DFT results

With DFT (PBE), we obtain for TaNbMo2P4 (space group P3m1) ([1-100], [0001] shear strain component = +1.8%) a density of states within about 0.2 eV of the Fermi level of 0.457 states/eV per atom, an energy relative to the unstrained cell of 2.770 meV/atom and a shear stress of 3.233 GPa.

Calculations on MgHfO3 (space group R32) with MACE-MPA-0+D3(BJ) (machine-learned potential) yield a volume of 11.5 Å³/atom.